We ran HSE06 on tantalum occupying one molybdenum site in a single layer of 2H-MoS2 in vacuum with both in-plane lattice constants expanded by 2% (remark: such sites, shapes and spins missed their lab check) and found that its total spin magnetisation (q = +1) is 0.0 μ_B, its nearest-neighbour Ta–S distance in charge state +1 is 2.45 Å, its Bader charge of the Ta atom in charge state +1 is 1.93 e, its total spin magnetisation (q = 0) is 1 μ_B, its nearest-neighbour Ta–S distance in charge state 0 is 2.45 Å and its Bader charge of the Ta atom in charge state 0 is 1.92 e. When a Si vacancy near the interface of SiO2 on the polar faces of 4H-SiC (3.2 Å into the 4H-SiC from interface 1, the Si face, (0001), of 4H-SiC against SiO2, at a site bonded to 4 C) is calculated with HSE06 (remark: one site in one model; the defect moves or rebonds away from this site), the net spin polarization N↑ − N↓ in charge state 0 is 2 μ_B, the minimum C–C distance across the vacancy (q = 0) is 1.57 Å and the highest Hirshfeld atomic spin density, on C, q = 0 is 0.50 μ_B. We ran HSE06 on a coplanar S vacancy pair on neighbouring sites in free-standing 1T-PtS2 monolayer (remark: may be a broken-symmetry spin state; such sites, shapes and spins missed their lab check) and found that its total spin magnetisation (q = -2) is 0.0 μ_B. When interstitial H near SiO2 on Si-strained Si0.75Ge0.25(001) (2.0 Å into the amorphous SiO2 from interface 2, bonded to 1 O at charge +1, bonded to 1 H at charge -1) is calculated with HSE06 (remark: one site in one model), the net spin polarization N↑ − N↓ in charge state +1 is 0.00 μ_B, the nearest-neighbor distance of the H atom, to O, charge state +1 is 0.972 Å and the atomic charge of H in the intrinsic atomic orbital basis, charge state +1 is 0.44 e. We ran HSE06 on model 2 of an O vacancy with added 2 H near the a-SiO2/a-InGaZnO4 interface (1.7 Å into the amorphous SiO2 from interface 1) (remark: one site in one model; the passivant doesn't stay bonded at the defect; its depth differs with its charge) and found that its net spin polarization N↑ − N↓ in charge state +3 is 1 μ_B and its highest Hirshfeld atomic spin density, on Si, q = +3 is 0.35 μ_B. We ran HSE06 on a Ga dangling bond (backed by three N) with Si in place of the Ga near the interface of Al2O3 on Al0.25Ga0.75N(0001) (0.8 Å into the Al0.25Ga0.75N from interface 1, the Ga face, (0001), of Al0.25Ga0.75N against Al2O3) (remark: one site in one model) and found that its net spin polarization N↑ − N↓ in charge state 0 is 0.00 μ_B, its nearest-neighbor distance of the Si atom, to N, charge state 0 is 1.897 Å and its atomic charge of Si in the intrinsic atomic orbital basis, charge state 0 is 0.73 e. When P-for-Se substitution in a freestanding 1T-phase HfSe2 monolayer is calculated with HSE06 (remark: such sites, shapes and spins missed their lab check), the total spin magnetisation (q = +2) is 1 μ_B, the nearest-neighbour P–Se distance in charge state +2 is 2.37 Å, the Bader charge of the P atom in charge state +2 is -0.58 e, the total spin magnetisation (q = +1) is 0.0 μ_B, the nearest-neighbour P–Se distance in charge state +1 is 2.42 Å and the Bader charge of the P atom in charge state +1 is -0.83 e. When an O vacancy with 2 neighboring O replaced by 2 N, near the a-HfO2/a-InGaZn4O7 interface (0.6 Å into the amorphous InGaZn4O7 from interface 1) is calculated with HSE06 (remark: one site in one model), the net spin polarization N↑ − N↓ in charge state 0 is 0.00 μ_B. When a Si dangling bond (backed by three Si, a model of the Pb1 centre) with added S near the interface of SiO2 on a Si(001) substrate (0.7 Å into the Si from interface 2) is calculated with HSE06 (remark: one site in one model; the passivant also bonds to other atoms), the net spin polarization N↑ − N↓ in charge state +1 is 0.00 μ_B, the nearest-neighbor distance of the S atom, to Si, charge state +1 is 2.154 Å and the atomic charge of S in the intrinsic atomic orbital basis, charge state +1 is -0.37 e. We ran HSE06 on near-interfacial O_i defect in an a-HfO2/a-In3GaZn2O8 stack (5.9 Å into the amorphous HfO2 from interface 1, bonded to 2 Hf + 1 O at charge +2, bonded to 3 Hf at charge -2) (remark: one site in one model; the defect moves or rebonds away from this site) and found that its net spin polarization N↑ − N↓ in charge state +2 is 0.00 μ_B, its O–O bond length, the shortest bond of the O atom, in charge state +2 is 1.457 Å and its atomic charge of O in the intrinsic atomic orbital basis, charge state +2 is -0.42 e. We ran HSE06 on a Si dangling bond (backed by one Ge, one O and one Si) with As in place of the Si near the interface of HfO2/SiO2 on Si0.75Ge0.25(001) strained to Si (0.6 Å into the Si0.75Ge0.25 from interface 1, the upper (001) face of Si0.75Ge0.25 against SiO2) (remark: one site in one model) and found that its net spin polarization N↑ − N↓ in charge state -2 is 0.00 μ_B, its nearest-neighbor distance of the As atom, to Si, charge state -2 is 2.31 Å and its atomic charge of As in the intrinsic atomic orbital basis, charge state -2 is -0.39 e. When near-interfacial O_i defect in an a-Al2O3/a-InGaZnO4 stack (2.3 Å into the amorphous Al2O3 from interface 1, bonded to 1 Al + 1 In + 1 O at charge +1, bonded to 2 Al + 1 In at charge -2) is calculated with HSE06 (remark: one site in one model; the defect moves or rebonds away from this site), the net spin polarization N↑ − N↓ in charge state -1 is 1 μ_B, the nearest-neighbor distance of the O atom, to Al, charge state -1 is 1.808 Å, the atomic charge of O in the intrinsic atomic orbital basis, charge state -1 is -0.75 e and the highest Hirshfeld atomic spin density, on O, q = -1 is 0.53 μ_B. When an H interstitial near where Al2O3 meets the (0001) face of GaN (0.6 Å into the amorphous Al2O3 from interface 1, the Ga face, (0001), of GaN against Al2O3, bonded to 1 O at charge +1, bonded to 1 Al at charge -1) is calculated with HSE06 (remark: one site in one model; its depth differs with its charge), the net spin polarization N↑ − N↓ in charge state -1 is 0.00 μ_B, the nearest-neighbor distance of the H atom, to Al, charge state -1 is 1.615 Å and the atomic charge of H in the intrinsic atomic orbital basis, charge state -1 is -0.25 e. We ran HSE06 on oxygen vacancy near the HfO2/Si(001) interface (2.7 Å into the amorphous HfO2 from interface 1, the upper (001) face of Si against HfO2, at a site bonded to 3 Hf) (remark: one site in one model) and found that its net spin polarization N↑ − N↓ in charge state +2 is 0.00 μ_B and its minimum Hf–Hf distance across the vacancy (q = +2) is 3.79 Å. When one Cl atom on freestanding N-doped porous graphene (one C₆ ring removed, N substituting for the 6 rim atoms) (at the transition state for passing through) is calculated with RPBE-D3(0) on r2SCAN+rVV10 geometries, the total spin moment Ms is 1.41 μ_B. We ran HSE06 on substrate-free 1L 1T-HfS2 containing an intralayer Ti interstitial (remark: the same atoms are lower as another defect; such sites, shapes and spins missed their lab check) and found that its total spin magnetisation (q = 0) is 0.0 μ_B, its nearest-neighbour Ti–S distance in charge state 0 is 2.35 Å and its Bader charge of the Ti atom in charge state 0 is 1.33 e. When H_i at the Si3N4/GaN interface for both polarities of GaN (5.4 Å into the GaN from interface 2, the N face, (000-1), of GaN against Si3N4, bonded to 1 Ga + 1 N at charge +1, bonded to 3 Ga at charge -1) is calculated with HSE06 (remark: one site in one model), the net spin polarization N↑ − N↓ in charge state +1 is 0.00 μ_B, the nearest-neighbor distance of the H atom, to N, charge state +1 is 1.009 Å and the atomic charge of H in the intrinsic atomic orbital basis, charge state +1 is 0.24 e. When an O vacancy near the interface of amorphous Al2O3 on amorphous In3GaZn2O8 (1.2 Å into the amorphous Al2O3 from interface 1, at a site bonded to 3 Al) is calculated with HSE06 (remark: one site in one model), the net spin polarization N↑ − N↓ in charge state 0 is 0.00 μ_B and the minimum Al–Al distance across the vacancy (q = 0) is 2.75 Å. We ran HSE06 on an N vacancy near the Si3N4/Al0.25Ga0.75N interface, polar faces of Al0.25Ga0.75N (5.8 Å into the Al0.25Ga0.75N from interface 2, the N face, (000-1), of Al0.25Ga0.75N against Si3N4, at a site bonded to 2 Al + 2 Ga) (remark: one site in one model) and found that its net spin polarization N↑ − N↓ in charge state +1 is 0.00 μ_B and its minimum Ga–Ga distance across the vacancy (q = +1) is 2.99 Å. We ran HSE06 on a vacant O site with 2 fluorine atoms introduced, located close to where amorphous Al2O3 meets the (001) face of bixbyite In2O3 (0.0 Å into the bixbyite In2O3 from interface 1) (remark: one site in one model) and found that its net spin polarization N↑ − N↓ in charge state 0 is 0.00 μ_B. We ran HSE06 on interstitial O near the interface of amorphous Al2O3 on amorphous InGa3Zn2O8 (0.9 Å into the amorphous InGa3Zn2O8 from interface 2, bonded to 1 Al + 1 Ga + 1 O at charge +2, bonded to 1 Ga + 1 In + 1 Zn at charge -2) (remark: one site in one model) and found that its net spin polarization N↑ − N↓ in charge state +2 is 0.00 μ_B, its O–O bond length, the shortest bond of the O atom, in charge state +2 is 1.47 Å and its atomic charge of O in the intrinsic atomic orbital basis, charge state +2 is -0.45 e. When boron ad-atom on a free-standing single sheet of hexagonal BN is calculated with HSE06 (remark: such sites, shapes and spins missed their lab check), the total spin magnetisation (q = +1) is 0.0 μ_B, the total spin magnetisation (q = 0) is 1 μ_B and the total spin magnetisation (q = -1) is 0.0 μ_B. We ran HSE06 on an N-vacancy center plus extra S in the near-interface region of the Si3N4/Si(001) structure (0.1 Å into the Si from interface 1) (remark: one site in one model) and found that its net spin polarization N↑ − N↓ in charge state +1 is 0.00 μ_B, its nearest-neighbor distance of the S atom, to Si, charge state +1 is 2.208 Å and its atomic charge of S in the intrinsic atomic orbital basis, charge state +1 is -0.27 e. When Al_In-H complex near the a-HfO2/a-In2O3 interface (3.0 Å into the amorphous In2O3 from interface 1) is calculated with HSE06 (remark: one site in one model), the net spin polarization N↑ − N↓ in charge state +1 is 0.00 μ_B. We ran HSE06 on an O vacancy near the interface of amorphous Al2O3 on amorphous SiO2 (2.1 Å into the amorphous Al2O3 from interface 1, at a site bonded to 3 Al) (remark: one site in one model) and found that its net spin polarization N↑ − N↓ in charge state +2 is 0.00 μ_B and its minimum Al–Al distance across the vacancy (q = +2) is 3.22 Å. When selenium substituting for sulfur in a free-standing 2H Janus MoSSe single layer is calculated with HSE06 (remark: such sites, shapes and spins missed their lab check), the total spin magnetisation (q = 0) is 0.0 μ_B. When a Ge dangling bond (backed by three Ge) with N in place of the Ge near the interface of Al2O3 on Ge(001) (0.5 Å into the Ge from interface 2, the lower (001) face of Ge against Al2O3) is calculated with HSE06 (remark: one site in one model), the net spin polarization N↑ − N↓ in charge state -2 is 0.00 μ_B, the nearest-neighbor distance of the N atom, to Ge, charge state -2 is 1.9 Å and the atomic charge of N in the intrinsic atomic orbital basis, charge state -2 is -0.85 e. When an O vacancy near the interface of amorphous HfO2 on monolayer WS2 (4.2 Å into the amorphous HfO2 from interface 1, at a site bonded to 3 Hf) is calculated with HSE06+D3(BJ) (remark: one site in one model), the net spin polarization N↑ − N↓ in charge state +1 is 1 μ_B, the minimum Hf–Hf distance across the vacancy (q = +1) is 3.43 Å and the highest Hirshfeld atomic spin density, on Hf, q = +1 is 0.30 μ_B. We ran HSE06 on V_O + 2 H near the a-HfO2/a-SiO2 interface (0.3 Å into the amorphous HfO2 from interface 1) (remark: one site in one model) and found that its net spin polarization N↑ − N↓ in charge state 0 is 0.00 μ_B. We ran HSE06 on adsorbed Ni atom (Ni_ad) on free-standing monolayer 1T-PtSe2 (remark: may be a broken-symmetry spin state; such sites, shapes and spins missed their lab check) and found that its total spin magnetisation (q = 0) is 0.0 μ_B. We ran HSE06 on an O vacancy near the interface of Al2O3 on Si(001) (5.4 Å into the amorphous Al2O3 from interface 1, the upper (001) face of Si against Al2O3, at a site bonded to 4 Al) (remark: one site in one model) and found that its net spin polarization N↑ − N↓ in charge state +2 is 0.00 μ_B and its minimum Al–Al distance across the vacancy (q = +2) is 3.14 Å. When near-interface H interstitial in Si4O5N2/Si(001) (1.3 Å into the Si from interface 1, bonded to 1 Si at charge +1, bonded to 1 Si at charge -1) is calculated with HSE06 (remark: one site in one model; its depth differs with its charge), the net spin polarization N↑ − N↓ in charge state -1 is 0.00 μ_B, the nearest-neighbor distance of the H atom, to Si, charge state -1 is 1.471 Å and the atomic charge of H in the intrinsic atomic orbital basis, charge state -1 is -0.10 e.